DFT results

Ti3C2Ge (P63/mmc), B substituting for C, 25% B by DFT (LDA) (remark: doubtful: the average over energy may be far from the value at the Fermi level itself, and can even change the other way) -> density of states within about 0.4 eV of the Fermi level 0.372 states/eV per atom
TaNbSe2Te2 (P-6m2), Ga_Nb center, 1/4 substitution by DFT-PBE (remark: doubtful: it includes the strain energy of another functional's geometry) -> substitution energy 2.92 eV
CoNiSi4 (P4/nmm) by DFT-PBEsol -> lattice constant a 3.773 Å, lattice constant c 10.74 Å, density 4.994 g/cm³, mean distance to the nearest neighbour 2.297 Å, shortest distance between two atoms 2.280 Å
rock-salt zinc(II) oxide, (001) surface, film 4.3 angstroms in thickness by DFT-PBEsol -> ionization energy 5.27 eV; vs lab value: ZnO (P63mc): ionisation energy 7.82 eV (photoemission threshold)
TaIrSi2 (Pmn21) by DFT-PBE -> formation energy -0.39 eV per atom
ordered Zr0.5Ti0.5O2 (Pmma), (100) surface, film 9.7 angstroms in thickness by DFT (LDA) (remark: doubtful: it includes the strain energy of another functional's geometry) -> surface energy 1.05 J/m²
InGaAl2N4 (P-42m), neutral v_In center, 32-atom simulation cell by DFT-PBE -> net spin moment of the cell 3.001 μB, largest spin moment on one atom 0.435 μB
MnC2O6 (P21/c), sheet, 2 layers by r2SCAN+rVV10 -> electron affinity 6.87 eV
Ti2CN (C2/m), (010) surface, film 4.5 angstroms in thickness by DFT-r2SCAN -> surface energy 3.60 J/m²
hexagonal lanthanum(III) chloride (P63/m), (0001) surface, film 4.3 angstroms in thickness by DFT-PBEsol -> mean distance to the nearest neighbour 2.774 Å, distance between the film's outermost nuclei 3.085 Å, shortest distance between two atoms 2.774 Å
InGaAl2P4 (R3m), (11-20) surface, film 5.9 angstroms in thickness by DFT-r2SCAN -> ionization energy 5.74 eV
FePtNi (P3m1) by SevenNet-0 (machine-learned potential) -> lowest optical phonon at the zone centre (negative if imaginary) 65.80 cm⁻¹
Sn2CGe (R3m), (11-20) surface, film 3.9 angstroms in thickness by DFT-PBEsol -> ionization energy 4.60 eV
C11b NbSi2 (I4/mmm), (100) surface, 4.9 Å film by DFT-PBEsol -> work function 4.16 eV; vs lab value: NbSi2 (P6222): work function 4.34 eV
PtCu3 (Pm-3m), Ir substituting for Pt, 1 in 8 by SevenNet-l3i5 (machine-learned potential) -> substitution energy 1.44 eV
In2GaAl3P6 (P31m) by LAK (remark: doubtful: it includes the strain energy of another functional's geometry) -> formation energy -0.60 eV per atom